Task: estimate the PBEsol result for a 2-atom Ti cluster on bare wurtzite ZnO(10-10) (lowest form found, including any reaction with the surface) (remark: the same calculation in r2SCAN+rVV10 missed its lab check; may include a change of the surface itself; it reacts with the surface, and a lower structure may well be missing).
Answer: Eb/n relative to isolated adatoms (positive = attractive) 0.43 eV, excess energy per atom relative to the bulk metal -2.19 eV and Eb/n relative to isolated gas-phase atoms (positive = bound) 8.01 eV

Q: What does HSE06 on r2SCAN+rVV10 geometries give for tetragonal (P42/nmc) ZrO2 with Sr on 3.12% of the cation sites and compensating vacancies on 1.56% of the O sites (clamped to the polar phase's (001) plane at 0% biaxial strain, in its own lowest orientation, one quasi-random Zr31SrO63 cell) (remark: the same calculation in r2SCAN+rVV10 missed its lab check)?
A: The total energy difference with respect to the Pca2_1 ferroelectric film is 28.8 meV per formula unit.

Q: What does LAK ΔSCF on r2SCAN geometries give for a Zn atom (neighbours O at 1.89, 1.93, 2.16 and 2.24 Å; nearest metal Ga at 2.70 Å; 2.95 Å from the defect) at an O vacancy (charge +2; the missing O was bonded to 1 In, 1 Ga and 1 Zn; nearest metals In at 2.5 Å, Zn at 2.7 Å, Ga at 2.8 Å, Zn at 3.0 Å and In at 3.1 Å) in low-density a-InGaZnO₄ model with ρ = 5.24 g·cm⁻³ (remark: not checked against measurements; a learned potential made the glass; without the cell's charged background, about 0.2 eV higher per unit of positive charge)?
A: The Zn 2p chemical shift in binding energy, referenced to the average of all Zn sites in the defect-free film is 1.13 eV.

Task: estimate the ωB97X-D3(BJ) result for gaseous AlMe3(AsH3) (name: (arsine)trimethylaluminium).
Answer: Al–C distance (center to ligand) 1.971 Å, d(Al–As) 2.653 Å, bond angle ∠(As–Al–C) 97 deg and carbon–aluminum–carbon angle 118 deg